DFT results

At the transition-state theory on optB88-vdW//r²SCAN+rVV10 level, the reaction O-H* + MoF6 → O-MoF5* + HF at a full inhibitor layer of bis(dimethylamino)dimethylsilane (bound by SiMe2(NMe2)2 + H* → SiC4H12N* + C2H7N; 2.1 per nm²) on amorphous SiO2 with 4.1 OH per nm² (1.45 nm² cell, gas at 10 Pa) (remark: not checked against measurements; one patch of a glass that a learned potential made; the slab has a lower form; with estimated vibrations) shows an Arrhenius activation energy at 400 °C, relative to the adsorbed state of 1.29 eV, a log10(k/s⁻¹) from the adsorbed state at 400 °C of 1.3, a log10 of the rate constant of the reverse reaction in s⁻¹ at 400 °C of 11.7 and a log10 of the fraction of impinging molecules that react at 400 °C of -9.0. At the transition-state theory on r²SCAN+rVV10 level, the reaction O-H* + MoO2(acac)2 → O-MoO2(acac)* + Hacac (MoO2(acac)2 = bis(acetylacetonato)dioxomolybdenum) on β-Si$_3$N$_4$(0001) surface with OH and NH densities of 6.0 and 6.0 nm⁻², respectively (supercell area 1.50 nm², p$_{gas}$ = 10 Pa) (remark: this method missed its lab check on sticking probabilities; the slab has a lower form) shows an Arrhenius activation energy at 250 °C, relative to the adsorbed state of 0.68 eV, a log10 of the first-order pre-exponential factor for reaction of the adsorbed species in s⁻¹ at 250 °C of 12.5, a log10(k/s⁻¹) from the adsorbed state at 250 °C of 5.9, a log10 of the rate constant of the reverse reaction in s⁻¹ at 250 °C of 9.3 and a log10 of the fraction of impinging molecules that react at 250 °C of -1.1. According to transition-state theory on optB88-vdW//r²SCAN+rVV10, the reaction NH3 → NH2* + H* on bare Mo(110) (1.12 nm² cell, gas at 10 Pa) (remark: r2SCAN+rVV10 missed its lab check on sticking probabilities) has an Arrhenius activation energy at 250 °C, relative to the adsorbed state of 0.64 eV, a log10(k/s⁻¹) from the adsorbed state at 250 °C of 5.6, a log10 of the rate constant of the reverse reaction in s⁻¹ at 250 °C of -2.6 and a log10 of the fraction of impinging molecules that react at 250 °C of -0.3. According to transition-state theory on rev-vdW-DF2//r²SCAN+rVV10, the reaction Ru(tmm)(CO)3 → Ru(tmm)(CO)2* + CO* (Ru(tmm)(CO)3 = tricarbonyl(trimethylenemethane)ruthenium) at a full inhibitor layer of butanal (bound by butanal → C4H7O* + ½ H2; 5.6 per nm²) on clean (100)-oriented TiN surface (supercell area 1.78 nm², p$_{gas}$ = 10 Pa) (remark: not checked against measurements; a higher saddle may lie on the way; from a constrained structure, not a true saddle; its electronic state is in doubt; the inhibitors move aside, over an unknown barrier; with estimated vibrations) has an Arrhenius activation energy at 250 °C, relative to the adsorbed state of 2.58 eV, a log10(k/s⁻¹) from the adsorbed state at 250 °C of -13.6 and a log10 of the gross forward rate per site in s⁻¹ at 250 °C, not corrected for the reverse reaction of -24.3. According to transition-state theory on optB88-vdW//r²SCAN+rVV10, the reaction O-H* + RuCp2 → O-Ru(C5H5)* + CpH (RuCp2 = bis(cyclopentadienyl)ruthenium) on amorphous HfO$_2$ surface with an OH density of 6.7 nm⁻² (supercell area 1.19 nm², p$_{gas}$ = 10 Pa) (remark: r2SCAN+rVV10 missed its lab check on sticking probabilities; one patch of a glass that a learned potential made) has an Arrhenius activation energy at 250 °C, relative to the adsorbed state of 1.93 eV, a log10(k/s⁻¹) from the adsorbed state at 250 °C of -6.8, a log10 of the rate constant of the reverse reaction in s⁻¹ at 250 °C of 6.8 and a log10 of the fraction of impinging molecules that react at 250 °C of -13.6. According to transition-state theory on r²SCAN+rVV10, the reaction [C6H6N]* + Mo(MeCp)(CO)2(NO) → [C6H6N]Mo(MeCp)(CO)(NO)* + CO (Mo(MeCp)(CO)2(NO) = dicarbonyl(methylcyclopentadienyl)(nitrosyl)molybdenum) at a full inhibitor layer of aniline (bound by aniline + OH* → C6H6N* + H2O; 4.5 per nm²) on amorphous Al$_2$O$_3$ surface with an OH density of 7.2 nm⁻² (supercell area 1.11 nm², p$_{gas}$ = 10 Pa) (remark: not checked against measurements; from a constrained structure, not a true saddle; one patch of a glass that a learned potential made; the slab has a lower form; with estimated vibrations) has an Arrhenius activation energy at 250 °C, relative to the adsorbed state of 4.76 eV, a log10 of the first-order pre-exponential factor for reaction of the adsorbed species in s⁻¹ at 250 °C of 11.3, a log10(k/s⁻¹) from the adsorbed state at 250 °C of -34.5 and a log10 of the fraction of impinging molecules that react at 250 °C of -47.8. According to transition-state theory on optB88-vdW//r²SCAN+rVV10, the reaction HfCl4 → HfCl3* + Cl* on bare Ru(0001) (1.01 nm² cell, gas at 10 Pa) (remark: r2SCAN+rVV10 missed its lab check on sticking probabilities; the saddle may be that of another motion) has an Arrhenius activation energy at 250 °C, relative to the adsorbed state of 0.13 eV, a log10(k/s⁻¹) from the adsorbed state at 250 °C of 11.4, a log10 of the rate constant of the reverse reaction in s⁻¹ at 250 °C of 11.8 and a log10 of the gross forward rate per site in s⁻¹ at 250 °C, not corrected for the reverse reaction of 4.1. According to transition-state theory on optB88-vdW//r²SCAN+rVV10, the reaction ZrCp(NMe2)3 → C11H22N3Zr* + H* (by C-H scission; ZrCp(NMe2)3 = (cyclopentadienyl)tris(dimethylamido)zirconium) at a full inhibitor layer of aniline (bound by aniline → C6H6N* + ½ H2; 2.0 per nm²) on bare tungsten(110) (supercell area 1.48 nm², p$_{gas}$ = 10 Pa) (remark: not checked against measurements; its electronic state is in doubt; with estimated vibrations) has an Arrhenius activation energy at 250 °C, relative to the adsorbed state of 0.55 eV and a log10(k/s⁻¹) from the adsorbed state at 250 °C of 2.7. At the transition-state theory on rev-vdW-DF2//r²SCAN+rVV10 level, the reaction RuCp2 → C10H9Ru* + H* (by C-H scission; RuCp2 = bis(cyclopentadienyl)ruthenium) at a full inhibitor layer of acetylacetone (enol) (bound by Hacac → C5H7O2* + ½ H2; 2.7 per nm²) on bare copper(111) (supercell area 1.48 nm², p$_{gas}$ = 10 Pa) (remark: not checked against measurements; the inhibitors move aside, over an unknown barrier; with estimated vibrations) shows an Arrhenius activation energy at 250 °C, relative to the adsorbed state of 1.43 eV, a log10(k/s⁻¹) from the adsorbed state at 250 °C of -1.1, a log10 of the rate constant of the reverse reaction in s⁻¹ at 250 °C of 6.4 and a log10 of the fraction of impinging molecules that react at 250 °C of -14.9.